[PET-OMat-S (machine-learned potential)] YCu₃Al₂ (P6/mmm), point defect Y_{Al}×, 54-atom cell, chemical potentials of the pure elements: defect formation enthalpy ΔHf = 1.8 eV
[DFT-HSE06] Sc4GeS2 (P21/m): near-Fermi-level density of states (DOS, window half-width ≈ 0.4 eV) = 0.462 states/eV per atom